At the DFT (PBEsol) level, Pb2Se3Tl2(110) surface (space group C2/m) (4.1 Å thin film) shows an electron affinity of 3.72 eV.
At the hybrid DFT (HSE06) level, CrMoNb6(100) surface (space group I4/mmm) (4.5 Å thin film) (remark: doubtful: it includes the strain energy of another functional's geometry) shows a surface energy σ of 2.53 J/m^2.
At the DFT (r2SCAN) level, Mg on the Sn site (Mg_Sn) (next to 10 Nb and 2 Ta) in AsNb10Sn3Ta2 (space group Pmmm) (1 out of 6) shows a substitution energy of 1.93 eV.
According to hybrid DFT (HSE06), Mn on the vanadium site (Mn_V) (site 1 of 3) in Rh4RuV3 (space group Amm2) (1 out of 12) has a spin polarization around the Fermi energy of 15.23 % and a largest atomic spin magnetic moment of 4.284 μ_B.
According to r²SCAN+SOC, the (001) surface of CaAuAl2 (space group Cmcm) (14.0 Å film) has a workfunction of 4.15 eV.
According to hybrid DFT (HSE06), YAgS2 (space group P2/m) has a shortest nearest-neighbor distance of 2.490 Å.
According to DFT (r2SCAN), neutral interstitial Ba (Ba_i) in Ba2CaSr (space group P4mm) (32 atoms per supercell) has a maximum host-atom displacement of 1.829 Å.
According to vdW-DF2, a neutral Ca-site vacancy (V_Ca) in Ag5Ca (space group F-43m) (24 atoms per supercell) (remark: doubtful) has a DOS within ~0.4 eV of E_F of 0.331 states/eV per atom.
At the r²SCAN+rVV10 level, Mg4Sc5Rh (space group P4/mmm) shows a mean atomic volume of 21.9 Å³/atom.
According to DFT (PBEsol), AsCoFePPd2 (space group I212121) has an enthalpy of formation of -0.49 eV atom⁻¹.
At the DFT (PBEsol) level, Fe on the Zn site (Fe_Zn) in ilmenite O3SnZn (1 out of 8) (remark: doubtful) shows a substitution energy of 1.35 eV.
At the hybrid DFT (HSE06) level, Pb on the Mn site (Pb_Mn) in rock salt MnN (1 out of 16) (remark: not the ground state; doubtful) shows a net magnetic moment of the simulation cell (spin only) of 61 μ_B.